Computed values

[r²SCAN] Ba2FeRh4B4 (Fmmm): magnetization M = 0.00 μB/atom
[r2SCAN+rVV10] Sc3InSe6 (C222): magnetization M = 0.00 μB/atom
[r²SCAN] K2Na2VMo3O12 (P4mm): magnetization M = 0.00 μB/atom
[r²SCAN] NiPd3Te (I4/mmm): magnetization M = 0.26 μB/atom
[r²SCAN] SrSn4 (R-3m): magnetization M = 0.00 μB/atom
[r2SCAN+U] MgNiZrO4 (P2/c) (remark: the magnetic order is undecided): magnetization M = 0.17 μB/atom
[r2SCAN+rVV10] GeV2S5 (P-4m2): magnetization M = 0.00 μB/atom
[r2SCAN+U] CoRh3O6 (R-3m) (remark: the magnetic order is undecided): magnetization M = 0.35 μB/atom
[r²SCAN] SrNbWO6 (P21/m): magnetization M = 0.00 μB/atom
[r²SCAN] MnCu3Al4 (R-3m): magnetization M = 0.00 μB/atom
[r²SCAN] Zr5Os3C (P4/mmm): magnetization M = 0.00 μB/atom
[r²SCAN] Ti3MnC4 (Pm-3m) (remark: the magnetic order is undecided): magnetization M = 0.37 μB/atom
[r2SCAN+U] PrEuTiO4 (P21/c) (remark: 4f moments left out): magnetization M = 0.00 μB/atom
[r²SCAN] NbAuSn2 (P21/m): magnetization M = 0.00 μB/atom
[HSE06] Ba2CuO3 (Immm): magnetization M = 0.00 μB/atom
[r2SCAN+U] Li2CuVO4 (Imma): magnetization M = 0.12 μB/atom
[r²SCAN] Lu2Co15Ru2 (R-3m): magnetization M = 1.48 μB/atom
[r²SCAN] Ca2Mn2C3 (C2/m): magnetization M = 0.00 μB/atom
[HSE06] CsTlMnCl6 (F-43m): magnetization M = 0.00 μB/atom
[r2SCAN+U] MnGa3O6 (P1): magnetization M = 0.00 μB/atom
[r²SCAN] Mg5O3 (P-3m1): magnetization M = 0.00 μB/atom
[r²SCAN] yttrium niobate (YNbO4) (P2/c): magnetization M = 0.00 μB/atom
[r2SCAN+rVV10] Al2Nb8V5Te24 (R-3m) (remark: the magnetic order is undecided): magnetization M = 0.00 μB/atom
[r2SCAN+rVV10] PdCrSe3 (P21/m): magnetization M = 0.00 μB/atom
[r2SCAN+rVV10] Sc3AsSe6 (C2): magnetization M = 0.00 μB/atom
[r2SCAN+rVV10] Sn2Sb3 (R-3m): magnetization M = 0.00 μB/atom
[r2SCAN+rVV10] SnNb2O5 (P-1): magnetization M = 0.00 μB/atom
[r2SCAN+rVV10] ZnAl2GeSe6 (Pna21): magnetization M = 0.00 μB/atom
[r2SCAN+rVV10] K3Mn5Al2TiO16 (P-1) (remark: the magnetic order is undecided): magnetization M = 0.30 μB/atom
[r²SCAN] Hf2VN4 (Pnma): magnetization M = 0.00 μB/atom
[r²SCAN] CoPd5In9 (P31m): magnetization M = 0.00 μB/atom
[r2SCAN+rVV10] Pd5As3 (P4/ncc): magnetization M = 0.00 μB/atom